- LiTaO2 (lithium tantalum oxide) [P3m1, trigonal], P3m1 ordering, 38% unlike pairs: PBEsol density of states within about 0.4 eV of the Fermi level 0.253 states/eV per atom, energy relative to the P63/mmc order 291.8 meV/atom